At the GGA-PBEsol level, the neutral Ni vacancy (V_Ni) (site 4 of 4) in Al6Ni4CoRh [No. 25] (24 atoms per supercell, pure elements as reference) shows an E_f of 1.05 eV. At the GGA-PBEsol level, the neutral Se vacancy (V_Se) (site 7 of 7) in Zn4Cd4SSe7 [No. 156] (48 atoms per supercell, pure elements as reference) shows an E_f of 3.42 eV. According to r2SCAN+D3(BJ), the neutral In vacancy (V_In) (site 1 of 7) in In7NAs6 [No. 160] (42 atoms per supercell, pure elements as reference) (remark: doubtful: it includes the strain energy of another functional's geometry) has an E_f of 3.93 eV. According to HSE06 hybrid DFT, a neutral C interstitial in CaRhAl11 [P-1] (26-atom cell, from the pure elements) (remark: doubtful: it includes the strain energy of another functional's geometry) has an E_f of 0.33 eV. According to r2SCAN meta-GGA, a neutral S interstitial in PbCd5S6 [Pm] (24-atom cell, from the pure elements) has an E_f of 2.06 eV. At the GGA-PBEsol level, the neutral Cu vacancy (V_Cu) in CuIrBa2 [No. 160] (28 atoms per supercell, pure elements as reference) shows an E_f of 0.91 eV. According to r2SCAN meta-GGA, the neutral Ir vacancy (V_Ir) in Ir2SrSi2 [No. 139] (25 atoms per supercell, pure elements as reference) has an E_f of 2.50 eV. At the r2SCAN meta-GGA level, a neutral S vacancy in K2PbSSe [P-1] (30-atom cell, from the pure elements) shows an E_f of 2.53 eV. At the GGA-PBEsol level, a neutral Hf vacancy in MgHfFe4 [F-43m] (24-atom cell, from the pure elements) shows an E_f of 4.52 eV. According to HSE06 hybrid DFT, the neutral O vacancy (V_O) (site 7 of 8) in Sn5Cd4GeO16 [No. 2] (26 atoms per supercell, pure elements as reference) has an E_f of 4.37 eV. According to HSE06 hybrid DFT, the neutral N vacancy (V_N) in CdCsN3O6 [No. 146] (33 atoms per supercell, pure elements as reference) has an E_f of 1.16 eV. At the r2SCAN meta-GGA level, a neutral C vacancy (site 1 of 5) in Hf2Zr2MoC5 [R3m] (30-atom cell, from the pure elements) shows an E_f of 1.27 eV. At the HSE06 hybrid DFT level, the neutral Al vacancy (V_Al) (14-fold site) in Al8Fe4Zr [No. 139] (26 atoms per supercell, pure elements as reference) (remark: doubtful: it includes the strain energy of another functional's geometry) shows an E_f of 2.13 eV. According to HSE06 hybrid DFT, the neutral Cu vacancy (V_Cu) (8-fold site) in In2Cu5Ti [No. 123] (32 atoms per supercell, pure elements as reference) (remark: doubtful: it includes the strain energy of another functional's geometry) has an E_f of 0.53 eV. At the HSE06+D3(BJ) level, a neutral O interstitial defect (O_i) in Mo3TiS8 [No. 25] (24 atoms per supercell, pure elements as reference) (remark: doubtful: it includes the strain energy of another functional's geometry) shows an E_f of -0.19 eV. At the GGA-PBEsol level, a neutral Ru-on-Ca antisite in Ca6RuO8 [I4/mmm] (30-atom cell, from the pure elements) shows an E_f of 6.14 eV.